Relaxed structures from a DFT study of the etch step *Ni + *OH + HF(g) → *Ni-F + H2O(g) (HF turning OH into H2O; once the site has reacted with 1 HF) on bare NiO(100)

They can include metastable forms and reference structures, such as a clean host or a free molecule. Learned potentials proposed many of the starting structures, and made any amorphous part.

A slab (FHNi48O48), relaxed in r2SCAN+rVV10 with the first 32 atoms held:
98
Lattice="11.7369 0 0 0 11.7369 0 0 0 22.5" pbc="T T F"
O 1.479 1.464 6
O 4.413 1.464 6
O 7.348 1.464 6
O 10.282 1.464 6
Ni 0.016 2.931 6.016
Ni 2.951 2.931 6.016
Ni 5.885 2.931 6.016
Ni 8.819 2.931 6.016
O 1.479 4.398 6
O 4.413 4.398 6
O 7.348 4.398 6
O 10.282 4.398 6
Ni 0.016 5.865 6.016
Ni 2.951 5.865 6.016
Ni 5.885 5.865 6.016
Ni 8.819 5.865 6.016
O 1.479 7.332 6
O 4.413 7.332 6
O 7.348 7.332 6
O 10.282 7.332 6
Ni 0.016 8.799 6.016
Ni 2.951 8.799 6.016
Ni 5.885 8.799 6.016
Ni 8.819 8.799 6.016
O 1.479 10.266 6
O 4.413 10.266 6
O 7.348 10.266 6
O 10.282 10.266 6
Ni 0.016 11.733 6.016
Ni 2.951 11.733 6.016
Ni 5.885 11.733 6.016
Ni 8.819 11.733 6.016
O 2.921 0.018 8.069
O 11.733 -0.001 8.077
Ni 1.448 1.452 8.053
Ni 4.402 1.467 8.064
Ni 7.335 1.465 8.056
Ni 10.265 1.46 8.054
O 0.016 2.921 8.068
O 2.915 2.915 8.077
O 5.863 2.935 8.058
O 8.799 2.938 8.052
Ni 1.467 4.4 8.064
Ni 4.4 4.401 8.054
Ni 7.334 4.4 8.058
Ni 10.266 4.401 8.053
O 2.934 5.863 8.057
O 5.865 5.864 8.057
O 8.801 5.865 8.055
O 11.735 5.865 8.056
Ni 1.466 7.334 8.057
Ni 4.401 7.332 8.058
Ni 7.333 7.332 8.057
Ni 10.267 7.333 8.058
O 2.939 8.797 8.052
O 5.865 8.799 8.056
O 8.795 8.795 8.053
O 11.732 8.795 8.057
Ni 1.463 10.267 8.059
Ni 4.4 10.266 8.053
Ni 7.334 10.266 8.059
Ni 10.265 10.264 8.057
O 5.863 11.733 8.055
O 8.794 11.732 8.057
O 4.407 1.464 10.122
O 7.325 1.462 10.111
O 10.24 1.493 10.077
Ni 5.868 2.932 10.103
Ni 8.781 2.932 10.098
Ni 2.978 2.992 10.13
Ni 11.679 2.978 10.1
O 1.45 4.417 10.122
O 4.401 4.415 10.112
O 7.321 4.402 10.117
O 10.25 4.412 10.107
Ni 2.915 5.885 10.101
Ni 5.857 5.872 10.104
Ni 8.78 5.87 10.101
Ni 11.718 5.881 10.101
O 1.45 7.339 10.113
O 4.391 7.334 10.116
O 7.317 7.333 10.115
O 10.251 7.329 10.114
Ni 2.914 8.798 10.097
Ni 5.853 8.8 10.1
Ni 8.776 8.795 10.102
Ni 11.718 8.801 10.104
O 10.222 10.233 10.102
O 1.478 10.257 10.082
O 4.396 10.262 10.106
O 7.317 10.267 10.116
Ni 2.964 11.699 10.106
Ni 5.864 11.734 10.102
Ni 8.787 11.735 10.103
Ni 11.652 11.672 10.195
O 1.554 1.562 10.278
H 1.189 1.203 11.22
F 0.422 0.444 12.025

A slab (F2H2Ni48O48), relaxed in r2SCAN+rVV10 with the first 32 atoms held:
100
Lattice="11.7369 0 0 0 11.7369 0 0 0 22.5" pbc="T T F"
O 1.479 1.464 6
O 4.413 1.464 6
O 7.348 1.464 6
O 10.282 1.464 6
Ni 0.016 2.931 6.016
Ni 2.951 2.931 6.016
Ni 5.885 2.931 6.016
Ni 8.819 2.931 6.016
O 1.479 4.398 6
O 4.413 4.398 6
O 7.348 4.398 6
O 10.282 4.398 6
Ni 0.016 5.865 6.016
Ni 2.951 5.865 6.016
Ni 5.885 5.865 6.016
Ni 8.819 5.865 6.016
O 1.479 7.332 6
O 4.413 7.332 6
O 7.348 7.332 6
O 10.282 7.332 6
Ni 0.016 8.799 6.016
Ni 2.951 8.799 6.016
Ni 5.885 8.799 6.016
Ni 8.819 8.799 6.016
O 1.479 10.266 6
O 4.413 10.266 6
O 7.348 10.266 6
O 10.282 10.266 6
Ni 0.016 11.733 6.016
Ni 2.951 11.733 6.016
Ni 5.885 11.733 6.016
Ni 8.819 11.733 6.016
Ni 1.456 1.48 8.023
O 0.021 0.015 8.072
O 2.904 0.017 8.076
Ni 4.397 1.467 8.07
Ni 7.332 1.463 8.057
Ni 10.264 1.467 8.065
O 0.002 2.909 8.091
O 2.915 2.906 8.094
O 5.865 2.928 8.058
O 8.797 2.929 8.058
Ni 1.464 4.396 8.054
Ni 4.397 4.396 8.057
Ni 7.333 4.397 8.058
Ni 10.266 4.398 8.056
O 2.938 5.871 8.051
O 5.868 5.866 8.053
O 8.796 5.868 8.053
O 11.727 5.872 8.051
Ni 1.464 7.329 8.055
Ni 4.402 7.33 8.057
Ni 7.333 7.331 8.055
Ni 10.265 7.331 8.057
O 2.933 8.802 8.056
O 5.865 8.8 8.056
O 8.799 8.8 8.055
O 11.732 8.803 8.057
Ni 1.465 10.263 8.064
Ni 4.401 10.263 8.051
Ni 7.332 10.265 8.058
Ni 10.263 10.263 8.052
O 5.862 11.729 8.057
O 8.801 11.728 8.057
O 4.396 1.445 10.115
O 10.243 1.443 10.11
O 7.319 1.465 10.112
Ni 5.852 2.931 10.106
Ni 8.782 2.931 10.105
O 1.45 4.432 10.054
O 4.415 4.425 10.09
O 7.319 4.395 10.112
O 10.221 4.425 10.092
Ni 2.915 5.866 10.097
Ni 5.855 5.867 10.101
Ni 8.776 5.866 10.101
Ni 11.714 5.866 10.098
O 1.45 7.33 10.11
O 4.388 7.333 10.114
O 7.318 7.332 10.113
O 10.248 7.333 10.114
Ni 2.914 8.775 10.1
Ni 5.855 8.789 10.102
Ni 8.774 8.789 10.101
Ni 11.715 8.776 10.101
O 1.45 10.245 10.121
O 4.4 10.244 10.107
O 10.237 10.244 10.107
O 7.318 10.262 10.117
Ni 2.983 11.661 10.113
Ni 5.862 11.734 10.103
Ni 8.769 11.734 10.102
Ni 11.648 11.663 10.102
Ni 2.972 2.997 10.21
Ni 11.671 2.999 10.203
O 1.455 1.318 10.354
H 1.431 1.481 11.312
F 0.319 2.984 12.189
F 2.6 3.016 12.198
H 1.469 3.103 12.271

A slab (F2H2Ni48O48), relaxed in r2SCAN+rVV10 with the first 32 atoms held:
100
Lattice="11.7369 0 0 0 11.7369 0 0 0 22.5" pbc="T T F"
O 1.479 1.464 6
O 4.413 1.464 6
O 7.348 1.464 6
O 10.282 1.464 6
Ni 0.016 2.931 6.016
Ni 2.951 2.931 6.016
Ni 5.885 2.931 6.016
Ni 8.819 2.931 6.016
O 1.479 4.398 6
O 4.413 4.398 6
O 7.348 4.398 6
O 10.282 4.398 6
Ni 0.016 5.865 6.016
Ni 2.951 5.865 6.016
Ni 5.885 5.865 6.016
Ni 8.819 5.865 6.016
O 1.479 7.332 6
O 4.413 7.332 6
O 7.348 7.332 6
O 10.282 7.332 6
Ni 0.016 8.799 6.016
Ni 2.951 8.799 6.016
Ni 5.885 8.799 6.016
Ni 8.819 8.799 6.016
O 1.479 10.266 6
O 4.413 10.266 6
O 7.348 10.266 6
O 10.282 10.266 6
Ni 0.016 11.733 6.016
Ni 2.951 11.733 6.016
Ni 5.885 11.733 6.016
Ni 8.819 11.733 6.016
Ni 1.446 1.452 8.012
O 8.789 8.794 8.05
Ni 10.269 10.26 8.048
O 0.009 0.025 8.084
O 2.914 0.031 8.069
O 5.86 0.001 8.057
O 8.791 0.004 8.052
Ni 4.401 1.467 8.066
Ni 7.333 1.466 8.056
Ni 10.261 1.462 8.062
O 0.025 2.909 8.077
O 2.9 2.9 8.09
O 5.859 2.933 8.06
O 8.799 2.939 8.055
Ni 1.465 4.401 8.068
Ni 4.398 4.399 8.055
Ni 7.333 4.401 8.058
Ni 10.265 4.403 8.054
O -0.001 5.856 8.059
O 2.934 5.857 8.057
O 5.862 5.861 8.056
O 8.798 5.862 8.054
Ni 1.46 7.339 8.063
Ni 4.4 7.331 8.057
Ni 7.334 7.332 8.055
Ni 10.273 7.339 8.063
O 2.943 8.798 8.051
O 5.865 8.8 8.054
O 11.732 8.793 8.075
Ni 1.457 10.26 8.056
Ni 4.402 10.264 8.05
Ni 7.336 10.266 8.057
O 4.384 1.466 10.132
O 7.316 1.467 10.114
O 10.245 1.499 10.101
Ni 5.864 2.934 10.104
Ni 8.773 2.935 10.1
Ni 2.972 2.989 10.137
Ni 11.657 2.988 10.111
O 1.448 4.391 10.129
O 4.395 4.409 10.111
O 7.317 4.403 10.117
O 10.246 4.415 10.106
Ni 2.912 5.883 10.103
Ni 5.855 5.874 10.102
Ni 8.78 5.878 10.101
Ni 11.715 5.896 10.106
O 1.465 7.32 10.105
O 4.392 7.332 10.114
O 7.315 7.332 10.111
O 10.239 7.321 10.106
Ni 2.91 8.79 10.097
Ni 5.858 8.795 10.099
Ni 8.789 8.798 10.1
O 1.517 10.284 10.055
O 4.409 10.258 10.101
O 7.314 10.267 10.11
O 10.197 10.261 10.052
Ni 2.98 11.679 10.102
Ni 5.868 11.732 10.102
Ni 8.785 11.735 10.1
Ni 11.724 8.82 10.217
Ni 11.659 11.666 10.183
O 1.49 1.518 10.463
H 1.337 1.312 11.403
F 0.103 11.539 12.142
F 0.029 9.219 12.218
H 0.072 10.273 12.252

A slab (F2Ni48O47), relaxed in r2SCAN+rVV10 with the first 32 atoms held:
97
Lattice="11.7369 0 0 0 11.7369 0 0 0 22.5" pbc="T T F"
O 1.479 1.464 6
O 4.413 1.464 6
O 7.348 1.464 6
O 10.282 1.464 6
Ni 0.016 2.931 6.016
Ni 2.951 2.931 6.016
Ni 5.885 2.931 6.016
Ni 8.819 2.931 6.016
O 1.479 4.398 6
O 4.413 4.398 6
O 7.348 4.398 6
O 10.282 4.398 6
Ni 0.016 5.865 6.016
Ni 2.951 5.865 6.016
Ni 5.885 5.865 6.016
Ni 8.819 5.865 6.016
O 1.479 7.332 6
O 4.413 7.332 6
O 7.348 7.332 6
O 10.282 7.332 6
Ni 0.016 8.799 6.016
Ni 2.951 8.799 6.016
Ni 5.885 8.799 6.016
Ni 8.819 8.799 6.016
O 1.479 10.266 6
O 4.413 10.266 6
O 7.348 10.266 6
O 10.282 10.266 6
Ni 0.016 11.733 6.016
Ni 2.951 11.733 6.016
Ni 5.885 11.733 6.016
Ni 8.819 11.733 6.016
Ni 1.454 1.463 7.989
Ni 10.257 1.463 8.029
O 8.782 2.946 8.043
O 8.781 11.718 8.043
O 0.006 0.005 8.095
O 2.937 0.001 8.061
Ni 4.404 1.464 8.058
Ni 7.33 1.464 8.051
O 0.006 2.921 8.097
O 2.936 2.927 8.061
O 5.862 2.937 8.057
Ni 1.454 4.382 8.085
Ni 4.406 4.41 8.05
Ni 7.334 4.406 8.055
Ni 10.277 4.387 8.07
O 0.002 5.86 8.065
O 2.928 5.86 8.064
O 5.868 5.872 8.057
O 8.809 5.864 8.06
Ni 1.462 7.332 8.061
Ni 4.396 7.332 8.06
Ni 7.343 7.332 8.057
Ni 10.276 7.332 8.063
O 0.002 8.805 8.065
O 2.928 8.803 8.064
O 5.868 8.792 8.056
O 8.809 8.799 8.06
Ni 1.454 10.282 8.085
Ni 4.406 10.254 8.05
Ni 7.334 10.258 8.055
Ni 10.276 10.277 8.07
O 5.861 11.727 8.057
F 1.671 1.465 10
O 10.132 1.464 9.994
O 4.397 1.463 10.12
O 7.294 1.464 10.105
Ni 5.866 2.936 10.1
Ni 8.754 2.935 10.085
Ni 3.012 3.012 10.097
O 1.462 4.353 10.148
O 4.413 4.429 10.118
O 7.319 4.409 10.118
O 10.251 4.395 10.13
Ni 11.723 5.846 10.111
Ni 2.907 5.874 10.108
Ni 5.863 5.879 10.103
Ni 8.794 5.866 10.106
O 1.447 7.332 10.12
O 4.384 7.332 10.118
O 7.333 7.332 10.116
O 10.266 7.332 10.119
Ni 2.907 8.791 10.108
Ni 5.862 8.785 10.102
Ni 8.793 8.798 10.106
Ni 11.723 8.818 10.111
O 4.414 10.236 10.118
O 1.462 10.31 10.149
O 7.319 10.254 10.118
O 10.25 10.268 10.129
Ni 3.012 11.652 10.097
Ni 5.866 11.728 10.1
Ni 8.754 11.729 10.085
Ni 11.607 0.06 10.288
Ni 11.608 2.866 10.285
F 0.104 1.453 11.804

A slab (F2Ni48O47), relaxed in r2SCAN+rVV10 with the first 32 atoms held:
97
Lattice="11.7369 0 0 0 11.7369 0 0 0 22.5" pbc="T T F"
O 1.479 1.464 6
O 4.414 1.464 6
O 7.348 1.464 6
O 10.282 1.464 6
Ni 0.016 2.931 6.016
Ni 2.951 2.931 6.016
Ni 5.885 2.931 6.016
Ni 8.819 2.931 6.016
O 1.479 4.398 6
O 4.414 4.398 6
O 7.348 4.398 6
O 10.282 4.398 6
Ni 0.016 5.865 6.016
Ni 2.951 5.865 6.016
Ni 5.885 5.865 6.016
Ni 8.819 5.865 6.016
O 1.479 7.332 6
O 4.414 7.332 6
O 7.348 7.332 6
O 10.282 7.332 6
Ni 0.016 8.799 6.016
Ni 2.951 8.799 6.016
Ni 5.885 8.799 6.016
Ni 8.819 8.799 6.016
O 1.479 10.266 6
O 4.414 10.266 6
O 7.348 10.266 6
O 10.282 10.266 6
Ni 0.016 11.733 6.016
Ni 2.951 11.733 6.016
Ni 5.885 11.733 6.016
Ni 8.819 11.733 6.016
Ni 1.471 1.453 8.017
O 0.004 0.015 8.076
O 2.915 0.011 8.088
Ni 4.395 1.457 8.064
Ni 7.331 1.464 8.057
Ni 10.265 1.462 8.062
O 0.009 2.918 8.069
O 2.913 2.922 8.079
O 5.871 2.94 8.053
O 8.807 2.932 8.062
Ni 1.467 4.397 8.064
Ni 4.404 4.402 8.053
Ni 7.334 4.4 8.058
Ni 10.262 4.403 8.053
O 2.931 5.86 8.058
O 5.867 5.866 8.057
O 8.801 5.865 8.056
O 11.734 5.859 8.061
Ni 1.465 7.333 8.057
Ni 4.399 7.335 8.059
Ni 7.333 7.333 8.055
Ni 10.266 7.331 8.058
O 2.93 8.792 8.059
O 5.871 8.795 8.052
O 8.8 8.799 8.056
O 11.725 8.794 8.052
Ni 1.473 10.269 8.063
Ni 4.394 10.271 8.057
Ni 7.33 10.267 8.059
Ni 10.264 10.262 8.054
O 5.871 11.735 8.061
O 8.804 11.735 8.059
Ni 5.839 -0.001 10.112
F 1.392 1.529 10.148
O 4.414 1.516 10.084
O 7.331 1.463 10.113
O 10.281 1.461 10.124
Ni 5.866 2.935 10.1
Ni 8.769 2.931 10.104
Ni 3.006 2.986 10.124
Ni 11.637 3.006 10.099
O 1.455 4.365 10.126
O 4.4 4.428 10.11
O 7.324 4.404 10.116
O 10.235 4.42 10.116
Ni 2.916 5.88 10.103
Ni 5.854 5.877 10.103
Ni 8.773 5.876 10.104
Ni 11.718 5.88 10.105
O 1.452 7.322 10.113
O 4.381 7.33 10.112
O 7.32 7.332 10.114
O 10.248 7.328 10.117
Ni 2.913 8.81 10.112
Ni 5.853 8.796 10.099
Ni 8.771 8.796 10.102
Ni 11.716 8.784 10.1
O 1.397 10.244 10.081
O 4.429 10.222 10.076
O 7.322 10.271 10.112
O 10.226 10.252 10.111
Ni 8.769 11.732 10.103
Ni 11.664 11.651 10.115
Ni 3.007 11.659 10.294
F 2.828 0.1 12.111

A slab (F2Ni48O47), relaxed in r2SCAN+rVV10 with the first 32 atoms held:
97
Lattice="11.7369 0 0 0 11.7369 0 0 0 22.5" pbc="T T F"
O 1.479 1.464 6
O 4.413 1.464 6
O 7.348 1.464 6
O 10.282 1.464 6
Ni 0.016 2.931 6.016
Ni 2.951 2.931 6.016
Ni 5.885 2.931 6.016
Ni 8.819 2.931 6.016
O 1.479 4.398 6
O 4.413 4.398 6
O 7.348 4.398 6
O 10.282 4.398 6
Ni 0.016 5.865 6.016
Ni 2.951 5.865 6.016
Ni 5.885 5.865 6.016
Ni 8.819 5.865 6.016
O 1.479 7.332 6
O 4.413 7.332 6
O 7.348 7.332 6
O 10.282 7.332 6
Ni 0.016 8.799 6.016
Ni 2.951 8.799 6.016
Ni 5.885 8.799 6.016
Ni 8.819 8.799 6.016
O 1.479 10.266 6
O 4.413 10.266 6
O 7.348 10.266 6
O 10.282 10.266 6
Ni 0.016 11.733 6.016
Ni 2.951 11.733 6.016
Ni 5.885 11.733 6.016
Ni 8.819 11.733 6.016
Ni 1.464 1.463 7.992
Ni 4.405 1.464 8.031
O 5.884 2.945 8.045
O 5.883 11.719 8.045
O 2.916 0.007 8.096
Ni 7.336 1.464 8.051
Ni 10.261 1.463 8.056
O 2.916 2.921 8.096
O 8.805 2.937 8.057
O 11.728 2.928 8.057
Ni 1.478 4.383 8.082
Ni 4.391 4.386 8.072
Ni 7.335 4.406 8.055
Ni 10.262 4.409 8.051
O 0.003 5.861 8.064
O 2.931 5.859 8.065
O 5.859 5.863 8.061
O 8.8 5.872 8.057
Ni 1.47 7.332 8.061
Ni 4.393 7.332 8.063
Ni 7.326 7.332 8.057
Ni 10.274 7.332 8.061
O 0.003 8.804 8.064
O 2.931 8.804 8.065
O 5.859 8.8 8.06
O 8.8 8.791 8.056
Ni 1.479 10.28 8.082
Ni 4.391 10.278 8.072
Ni 7.334 10.257 8.055
Ni 10.262 10.254 8.051
O 8.804 11.727 8.057
O 11.728 11.734 8.057
F 1.242 1.462 10.005
O 4.512 1.463 9.997
O 7.35 1.464 10.106
O 10.248 1.463 10.116
Ni 5.885 2.936 10.086
Ni 8.771 2.936 10.099
Ni 11.628 3.009 10.09
O 1.447 4.353 10.144
O 4.393 4.396 10.131
O 7.324 4.41 10.118
O 10.231 4.428 10.119
Ni 2.909 5.845 10.11
Ni 5.842 5.867 10.107
Ni 8.774 5.878 10.102
Ni 11.728 5.873 10.109
O 1.457 7.333 10.12
O 4.376 7.331 10.119
O 7.31 7.332 10.116
O 10.259 7.332 10.119
Ni 2.91 8.819 10.11
Ni 5.842 8.796 10.106
Ni 8.773 8.785 10.102
Ni 11.728 8.791 10.109
O 10.23 10.236 10.119
O 1.447 10.312 10.144
O 4.394 10.269 10.131
O 7.324 10.254 10.118
Ni 5.885 11.728 10.086
Ni 8.771 11.728 10.099
Ni 11.628 11.654 10.089
Ni 3.038 0.061 10.29
Ni 3.039 2.866 10.292
F 2.81 1.468 11.809

A slab (F2Ni48O47), relaxed in r2SCAN+rVV10 with the first 32 atoms held:
97
Lattice="11.7369 0 0 0 11.7369 0 0 0 22.5" pbc="T T F"
O 1.479 1.464 6
O 4.413 1.464 6
O 7.348 1.464 6
O 10.282 1.464 6
Ni 0.016 2.931 6.016
Ni 2.951 2.931 6.016
Ni 5.885 2.931 6.016
Ni 8.819 2.931 6.016
O 1.479 4.398 6
O 4.413 4.398 6
O 7.348 4.398 6
O 10.282 4.398 6
Ni 0.016 5.865 6.016
Ni 2.951 5.865 6.016
Ni 5.885 5.865 6.016
Ni 8.819 5.865 6.016
O 1.479 7.332 6
O 4.413 7.332 6
O 7.348 7.332 6
O 10.282 7.332 6
Ni 0.016 8.799 6.016
Ni 2.951 8.799 6.016
Ni 5.885 8.799 6.016
Ni 8.819 8.799 6.016
O 1.479 10.266 6
O 4.413 10.266 6
O 7.348 10.266 6
O 10.282 10.266 6
Ni 0.016 11.733 6.016
Ni 2.951 11.733 6.016
Ni 5.885 11.733 6.016
Ni 8.819 11.733 6.016
Ni 1.447 1.454 8.015
O 8.794 8.793 8.05
O 0.005 0.01 8.09
O 2.921 0.017 8.078
Ni 4.398 1.462 8.064
Ni 7.334 1.463 8.057
Ni 10.267 1.457 8.06
O 0.013 2.922 8.076
O 2.917 2.916 8.071
O 5.859 2.932 8.061
O 8.794 2.94 8.052
Ni 1.463 4.397 8.065
Ni 4.404 4.404 8.052
Ni 7.332 4.4 8.058
Ni 10.261 4.402 8.053
O 2.932 5.859 8.06
O 5.866 5.865 8.056
O 8.799 5.866 8.056
O 11.735 5.859 8.058
Ni 1.464 7.333 8.057
Ni 4.401 7.331 8.058
Ni 7.334 7.333 8.055
Ni 10.269 7.335 8.059
O 0 8.793 8.06
O 2.94 8.794 8.052
O 5.866 8.799 8.055
Ni 1.457 10.271 8.066
Ni 4.402 10.261 8.053
Ni 7.336 10.267 8.058
Ni 10.272 10.27 8.055
O 5.859 11.734 8.058
O 8.792 11.735 8.06
F 1.517 1.529 10.149
O 4.361 1.462 10.128
O 7.309 1.462 10.113
O 10.225 1.516 10.078
Ni 5.864 2.93 10.105
Ni 8.766 2.934 10.099
Ni 2.997 3.007 10.105
Ni 11.628 2.985 10.114
O 1.449 4.366 10.126
O 4.404 4.42 10.115
O 7.314 4.404 10.117
O 10.239 4.428 10.111
Ni 2.913 5.88 10.103
Ni 5.858 5.875 10.103
Ni 8.777 5.877 10.102
Ni 11.714 5.88 10.103
O 1.448 7.321 10.113
O 4.39 7.328 10.117
O 7.318 7.333 10.114
O 10.257 7.33 10.113
Ni 2.916 8.782 10.099
Ni 5.86 8.796 10.102
Ni 8.779 8.797 10.099
Ni 11.718 8.809 10.112
O 1.505 10.244 10.084
O 10.21 10.222 10.074
O 4.412 10.252 10.109
O 7.316 10.27 10.112
Ni 2.972 11.651 10.12
Ni 5.865 11.732 10.103
Ni 8.796 11.735 10.112
Ni 11.637 11.659 10.293
F 0.084 0.11 12.107

A slab (F2H2Ni48O48), relaxed in r2SCAN+rVV10 with the first 32 atoms held:
100
Lattice="11.7369 0 0 0 11.7369 0 0 0 22.5" pbc="T T F"
O 1.479 1.464 6
O 4.413 1.464 6
O 7.348 1.464 6
O 10.282 1.464 6
Ni 0.016 2.931 6.016
Ni 2.951 2.931 6.016
Ni 5.885 2.931 6.016
Ni 8.819 2.931 6.016
O 1.479 4.398 6
O 4.413 4.398 6
O 7.348 4.398 6
O 10.282 4.398 6
Ni 0.016 5.865 6.016
Ni 2.951 5.865 6.016
Ni 5.885 5.865 6.016
Ni 8.819 5.865 6.016
O 1.479 7.332 6
O 4.413 7.332 6
O 7.348 7.332 6
O 10.282 7.332 6
Ni 0.016 8.799 6.016
Ni 2.951 8.799 6.016
Ni 5.885 8.799 6.016
Ni 8.819 8.799 6.016
O 1.479 10.266 6
O 4.413 10.266 6
O 7.348 10.266 6
O 10.282 10.266 6
Ni 0.016 11.733 6.016
Ni 2.951 11.733 6.016
Ni 5.885 11.733 6.016
Ni 8.819 11.733 6.016
Ni 1.44 1.462 8.022
O 8.792 2.938 8.05
O 0.015 0.007 8.091
O 2.912 0.023 8.074
Ni 4.403 1.464 8.063
Ni 7.336 1.464 8.055
Ni 10.265 1.464 8.051
O 0.017 2.919 8.093
O 2.91 2.903 8.077
O 5.862 2.933 8.056
Ni 1.461 4.396 8.071
Ni 4.401 4.401 8.051
Ni 7.335 4.401 8.057
Ni 10.268 4.398 8.055
O 0 5.866 8.057
O 2.935 5.863 8.056
O 5.864 5.865 8.055
O 8.798 5.869 8.052
Ni 1.465 7.332 8.057
Ni 4.4 7.332 8.058
Ni 7.334 7.332 8.055
Ni 10.269 7.332 8.058
O 0 8.799 8.058
O 2.936 8.801 8.056
O 5.865 8.799 8.055
O 8.798 8.796 8.053
Ni 1.462 10.268 8.07
Ni 4.402 10.263 8.051
Ni 7.335 10.264 8.057
Ni 10.268 10.266 8.055
O 5.862 11.732 8.056
O 8.792 11.726 8.05
O 4.409 1.463 10.124
O 7.321 1.464 10.11
O 10.215 1.465 10.052
Ni 5.873 2.932 10.102
Ni 8.784 2.933 10.097
Ni 2.988 2.995 10.114
O 1.47 4.405 10.115
O 4.405 4.414 10.107
O 7.318 4.402 10.114
O 10.228 4.431 10.089
Ni 2.912 5.879 10.102
Ni 5.858 5.872 10.101
Ni 8.78 5.871 10.1
Ni 11.716 5.869 10.105
O 1.448 7.333 10.113
O 4.388 7.332 10.116
O 7.318 7.332 10.113
O 10.255 7.333 10.112
Ni 2.912 8.787 10.102
Ni 5.857 8.792 10.101
Ni 8.78 8.794 10.101
Ni 11.716 8.797 10.105
O 10.228 10.233 10.092
O 1.472 10.262 10.114
O 4.405 10.251 10.106
O 7.318 10.263 10.114
Ni 2.99 11.671 10.107
Ni 5.873 11.732 10.102
Ni 8.784 11.732 10.097
Ni 11.648 2.979 10.206
Ni 11.647 11.688 10.205
O 1.591 1.471 10.36
H 1.43 1.427 11.318
F 11.672 0.34 12.186
F 11.61 2.621 12.2
H 11.538 1.5 12.27

A slab (F2H2Ni48O48), relaxed in r2SCAN+rVV10 with the first 32 atoms held:
100
Lattice="11.7369 0 0 0 11.7369 0 0 0 22.5" pbc="T T F"
O 1.479 1.464 6
O 4.413 1.464 6
O 7.348 1.464 6
O 10.282 1.464 6
Ni 0.016 2.931 6.016
Ni 2.951 2.931 6.016
Ni 5.885 2.931 6.016
Ni 8.819 2.931 6.016
O 1.479 4.398 6
O 4.413 4.398 6
O 7.348 4.398 6
O 10.282 4.398 6
Ni 0.016 5.865 6.016
Ni 2.951 5.865 6.016
Ni 5.885 5.865 6.016
Ni 8.819 5.865 6.016
O 1.479 7.332 6
O 4.413 7.332 6
O 7.348 7.332 6
O 10.282 7.332 6
Ni 0.016 8.799 6.016
Ni 2.951 8.799 6.016
Ni 5.885 8.799 6.016
Ni 8.819 8.799 6.016
O 1.479 10.266 6
O 4.413 10.266 6
O 7.348 10.266 6
O 10.282 10.266 6
Ni 0.016 11.733 6.016
Ni 2.951 11.733 6.016
Ni 5.885 11.733 6.016
Ni 8.819 11.733 6.016
Ni 1.443 1.473 8.013
Ni 10.259 4.395 8.05
O 8.795 5.875 8.05
O 0.029 0.011 8.067
O 2.9 0.028 8.091
Ni 4.402 1.463 8.068
Ni 7.339 1.467 8.061
Ni 10.255 1.469 8.051
O 0.019 2.914 8.084
O 2.907 2.9 8.08
O 5.855 2.928 8.058
O 8.789 2.93 8.074
Ni 1.462 4.399 8.066
Ni 4.404 4.398 8.053
Ni 7.34 4.393 8.063
O 0.004 5.87 8.053
O 2.938 5.864 8.055
O 5.862 5.866 8.054
Ni 1.467 7.33 8.056
Ni 4.402 7.331 8.058
Ni 7.332 7.33 8.055
Ni 10.268 7.329 8.058
O 0.001 8.804 8.057
O 2.933 8.804 8.059
O 5.861 8.801 8.056
O 8.8 8.798 8.054
Ni 1.467 10.264 8.066
Ni 4.399 10.266 8.055
Ni 7.331 10.264 8.057
Ni 10.263 10.262 8.052
O 5.855 11.729 8.058
O 8.796 11.718 8.05
O 7.306 1.446 10.103
O 10.263 1.398 10.05
O 4.382 1.465 10.131
Ni 5.883 2.93 10.107
Ni 2.976 2.983 10.116
O 1.485 4.398 10.104
O 4.401 4.404 10.105
O 7.307 4.41 10.106
O 10.248 4.454 10.055
Ni 2.918 5.871 10.1
Ni 5.861 5.865 10.102
Ni 8.779 5.859 10.1
Ni 11.718 5.864 10.1
O 1.453 7.332 10.114
O 4.388 7.332 10.117
O 7.318 7.334 10.111
O 10.253 7.336 10.111
Ni 2.915 8.782 10.103
Ni 5.856 8.79 10.102
Ni 8.777 8.788 10.099
Ni 11.714 8.78 10.102
O 10.245 10.24 10.103
O 1.452 10.27 10.129
O 4.394 10.253 10.111
O 7.317 10.257 10.115
Ni 2.977 11.678 10.138
Ni 5.868 11.733 10.104
Ni 8.771 11.735 10.097
Ni 11.657 11.672 10.095
Ni 8.81 2.925 10.217
Ni 11.645 2.984 10.182
O 1.505 1.419 10.46
H 1.293 1.573 11.399
F 11.528 2.792 12.141
F 9.208 2.878 12.22
H 10.261 2.829 12.253
